Simulation summary

## post-perovskite calcium iridate, Ga dopant on an Ir site, substituted fraction x = 1/6
HSE results
density of electronic states g(E) within roughly 0.4 eV on either side of the Fermi level: 0.208 states/eV per atom

## cubic Fe3Sn7 intermetallic (Im-3m, No. 229), neutral Sn on the Fe site, in the iron-rich limit, using a cell of 40 atoms
SCAN+rVV10 results
remark: doubtful: it includes the strain energy of another functional's geometry
E_form: -0.44 eV

## monoclinic Al6AsP4Sb (Pm, No. 6), neutral As vacancy, calculated in a cell of 48 atoms
LDA results
remark: doubtful: the moment doesn't fit the electron count, so bands are partly filled on this k-mesh
M_tot per cell: 0.695 μ_B
largest atomic spin magnetic moment: 0.071 μ_B

## monoclinic ordered BaMg2Sb0.5As0.5Bi (Cm, No. 8)
PET-OMat-S (machine-learned potential) results
bulk elastic modulus: 36 GPa

## SrWO4 (C2/c), Ge substituting for W, 1 in 4
mBJ results
M_tot per cell: 2 μ_B
largest atomic spin magnetic moment: 0.769 μ_B

## rhombohedral Co2ZnSn4 intermetallic (R-3m, No. 166), (10-11)-oriented surface, thickness t = 10.8 Å
MACE-MPA-0 (machine-learned potential) results
surface energy γ: 0.83 J m-2

## trigonal CN3Nb2V2 (P3m1, No. 156)
SevenNet-l3i5 (machine-learned potential) results
ΔHf: -0.82 eV/atom

## monoclinic lithium niobium oxide Li2NbO3 (C2/m, No. 12), Mg dopant on a Li site (site 3 of 3), substituted fraction x = 1/12
r²SCAN results
M_tot per cell: 1 μ_B
largest atomic spin magnetic moment: 0.265 μ_B

## monoclinic S4Se4Sn3Ta (P2/m, No. 10)
LDA results
density of electronic states g(E) within roughly 0.4 eV on either side of the Fermi level: 0.184 states/eV per atom

## monoclinic CoCuAl intermetallic (P2_1/m, No. 11), (100)-oriented surface, thickness t = 7.7 Å
GGA-PBEsol results
density of electronic states g(E) within roughly 0.2 eV on either side of the Fermi level: 0.881 states/eV per atom
spin polarisation of the electronic states near the Fermi level: -54.54 %
largest atomic spin magnetic moment: 1.325 μ_B

## 2H delafossite copper aluminum dioxide, Co dopant on an Al site, substituted fraction x = 1/8
HSE results
calculated widest gap in the density of states around EF: 2.753 eV
calculated gap between the highest occupied and lowest unoccupied levels: 2.753 eV

## CoSnF6 (R-3), Fe substituting for Co, 1 in 4
GGA-PBEsol results
ΔE_sub: -0.68 eV

## hexagonal yttrium disilicide, Be dopant on a Si site, substituted fraction x = 1/16
GGA-PBEsol results
ΔE_sub: -0.57 eV

## trigonal Al5As3InSb3 (P3m1, No. 156), neutral Al on the Sb site (site 3 of 3), calculated in a cell of 36 atoms
GAM results
remark: doubtful: the moment doesn't fit the electron count, so bands are partly filled on this k-mesh
calculated gap between the highest occupied and lowest unoccupied levels: 0.000 eV

## orthorhombic cesium uranium silver selenide CsUAgSe3 (Cmcm, No. 63), (110)-oriented surface, thickness t = 4.0 Å
r²SCAN results
VBM depth below vacuum: 4.31 eV

## orthorhombic AuCu2Zn intermetallic (Pmm2, No. 25), (110)-oriented surface, thickness t = 4.3 Å
HSE12s results
remark: doubtful
density of electronic states g(E) within roughly 0.2 eV on either side of the Fermi level: 0.253 states/eV per atom

## cubic rubidium cadmium nickel fluoride Rb2CdNiF6 (Fm-3m, No. 225)
LMBJ results
remark: not the ground state
calculated band gap Eg: 6.33 eV

## orthorhombic rubidium uranium copper sulfide RbUCuS3 (Cmcm, No. 63)
r²SCAN results
density of electronic states g(E) within roughly 0.4 eV on either side of the Fermi level: 0.325 states/eV per atom
spin polarisation of the electronic states near the Fermi level: 99.99 %
largest atomic spin magnetic moment: 1.936 μ_B

## TiRh4ZnInGa (I-4m2)
r²SCAN results
calculated band gap Eg: 0.00 eV

## Cu2CdSiS3Se (Cm), (010) surface, 3.9 Å film
r²SCAN results
CBM depth below vacuum: 3.90 eV

## rhombohedral potassium beryllium phosphide K4BeP2 (R-3m, No. 166)
HSE results
ΔHf: -0.43 eV/atom

## rhombohedral molybdenum nitride Mo3N2 (R-3c, No. 167), (10-11)-oriented surface, thickness t = 6.2 Å
BEEF-vdW results
density of electronic states g(E) within roughly 0.2 eV on either side of the Fermi level: 0.659 states/eV per atom

## rhombohedral zirconium boride Zr2B (R-3m, No. 166)
BEEF-vdW results
density of electronic states g(E) within roughly 0.4 eV on either side of the Fermi level: 0.699 states/eV per atom

## B2 CoFe, W dopant on a Co site, substituted fraction x = 1/16
LDA results
remark: doubtful: it includes the strain energy of another functional's geometry
ΔE_sub: 0.65 eV